Computed values

compound	symmetry	case	functional	remark	density of states N(E) averaged over approximately E_F ± 0.2 eV [states/eV per atom]
ordered Sr0.5Ca1.5Li	P4mm	-	PBEsol+SOC	-	1.041
Ti2Zr2N3	C2/m	-	HISS	-	0.275
Ca2Mg2Au4AlGa	C222	biaxial ε_∥ = -3%, (010) plane	MVS	doubtful	0.379
TiWAu	P-3m1	-	r2SCAN+rVV10	-	0.808